* amorphous SiO2 with 4.1 OH/nm², reaction O-H* + Ta(NMe2)5 → O-Ta(NMe2)4* + HNMe2 (Ta(NMe2)5 = pentakis(dimethylamido)tantalum) at a full inhibitor layer of bis(dimethylamino)dimethylsilane (bound by SiMe2(NMe2)2 + H* → SiC4H12N* + C2H7N; 2.1 per nm²), 1.45 nm² periodic slab, gas held at 10 Pa: transition-state theory on r2SCAN+rVV10 (remark: not checked against measurements; an unconfirmed saddle; one patch of a glass that a learned potential made; the slab has a lower form; with estimated vibrations) common logarithm of the net per-site reaction rate in s⁻¹ at 150 °C, competition from other reactions ignored -11.9, common logarithm of the net per-site reaction rate in s⁻¹ at 250 °C, competition from other reactions ignored -10.7, common logarithm of the net per-site reaction rate in s⁻¹ at 350 °C, competition from other reactions ignored -9.9